Calculations on MgZnZr6O2 (space group Fm-3m) with HSE12 yield an average DOS within approximately ±0.4 eV of the Fermi level of 0.651 states/eV per atom and a frequency of the highest optical mode at Γ in the computed cell of 478.9 cm-1.
With LDA, we obtain for Ba4As2BrI (space group R-3m) an E$_f$ of -1.83 eV per atom.
With HISS, we obtain for TaYO$_4$ (space group Pnc2, #30) (cell parameters taken from ScTaO$_4$) a computed VBM–CBM gap of 6.02 eV. As measured, TaYO4 (phase not stated) has an optical gap of 5.1 eV (undoped, absorption and luminescence spectra).
With PBEsol, we obtain for YScInAl (space group P4mm) a volume per atom of 22.1 Å^3/atom.